Computed values

TlCl (thallium monochloride) [#225], (110)-oriented surface, d_slab = 11.2 Å | hybrid DFT (HSE06) | γ_surf: 0.16 J/m^2
PdAu4In2 [#65], point defect Ag_In, 1 of 8 replaced | hybrid DFT (HSE06) | electronic density of states near the Fermi level (within about 0.4 eV): 0.294 states/eV per atom
ScAsS(100) surface [#129], d_slab = 7.3 Å | HISS | calculated electronic band gap: 1.38 eV
Sn4S4Te3Se [Pm] | rev-vdW-DF2 | 589 nm reflectivity: 37.01 % | refractive index n (λ = 589 nm): 3.253 | optical constant k at λ = 589 nm: 1.603 | refractive index n (λ = 193 nm): 1.246 | optical constant k at λ = 193 nm: 2.203
Hf3Zr2TiAg6 [#35] | DFT (PBEsol) | ΔHf: -0.13 eV atom⁻¹
1T-tantalum disulphide, point defect Zr_Ta, doped with 11.1% zirconium | rVV10 | electronic density of states near the Fermi level (within about 0.4 eV): 0.472 states/eV per atom
TaTiRu6 [Pmm2] | SevenNet-0 (machine-learned potential) | Debye temperature from elastic wave velocities: 222.0 K
Pt2TeSCl4 [P1] | GLLB-SC | electron effective mass m*: 0.86 m_0
TiAgCuAl [#99], point defect Cu_Ti×, vs. pure elements, 32 atoms/cell | DFT (r2SCAN) (remark: doubtful) | formation enthalpy: 0.57 eV
Ca2Al3Se6 [C2/m] | r²SCAN+D3(BJ)-ATM | electronic density of states near the Fermi level (within about 0.4 eV): 0.350 states/eV per atom
CrCo4Rh4 [#8] | DFT (PBEsol) (remark: doubtful) | ΔHf: 0.02 eV atom⁻¹
MgZrSb [#129] | r²SCAN+rVV10 | ΔHf: -0.65 eV atom⁻¹
ZrRhAs [#62] | rVV10 (remark: doubtful: it includes the strain energy of another functional's geometry) | ΔHf: -0.92 eV atom⁻¹
La2ZnSi(010) surface [#11], d_slab = 10.3 Å | vdW-DF3-opt1 (remark: doubtful: it includes the strain energy of another functional's geometry) | γ_surf: 1.14 J/m^2
SrCa2O3(10-10) surface [#164], d_slab = 6.0 Å | hybrid DFT (HSE06) | calculated electronic band gap: 1.53 eV
Nb8Ni(100) surface [#139], d_slab = 19.1 Å | BEEF-vdW | calculated electronic band gap: 0.00 eV